r2SCAN gives orthorhombic LaRu2PN (No. 63) a number of 5d electrons per lanthanum atom in filled states of 1.9, a DOS-weighted average of E − EF over occupied La 5d states of -3.30 eV, a number of 4f electrons per lanthanum atom in filled states of 0.2, a DOS-weighted average of E − EF over occupied La 4f states of -2.26 eV, a number of 4d electrons per ruthenium atom in filled states of 7.1 and a DOS-weighted average of E − EF over occupied Ru 4d states of -3.13 eV.

r2SCAN gives orthorhombic NiCu intermetallic (No. 59) a ⟨V_Bader⟩(Ni) of 11.1 Å^3 and a ⟨V_Bader⟩(Cu) of 10.8 Å^3.